Computed values

With r2SCAN, we obtain for a neutral Si vacancy in Mg2IrSi2 in P4/mbm (40-atom cell, from the pure elements) a formation energy E$_f$ of 2.69 eV.

Calculations on Ta$_2$VMo$_3$ in R$\bar{3}$m, no. 166 with r2SCAN yield a volume per atom of 16.4 Å³ per atom.

Calculations on the (0001) surface of Nb$_4$VSn$_2$ in R$\bar{3}$m, no. 166 (13.1 Å film) with LDA yield a WF of 3.83 eV.

With r2SCAN, we obtain for a neutral La interstitial (La$_{i}$) in LaTa$_3$O$_9$ in Pnma, no. 62 (52-atom cell) a maximum host-atom displacement of 0.958 Å.

With HSE06, we obtain for PbFAt in P4/nmm a computed lowest direct band-gap energy E$_{dir}$ of 2.261 eV.

Calculations on the (010) surface of CoPt6Ni5 in Cmmm (11.4 Å film) with r2SCAN yield a magnetic moment of 0.75 μ_B/atom.

Calculations on RbAgS$_3$ in C2/c, no. 15 with PET-OMat-S (machine-learned potential) yield a lowest zone-center optical phonon frequency (negative if imaginary) of 23.67 cm^-1.

Calculations on a freestanding sheet of Sn$_2$ZnO$_3$ in Pmn2$_1$, no. 31 (1 layer) with LDA yield a cleavage energy E$_{cl}$ of 0.14 J/m2.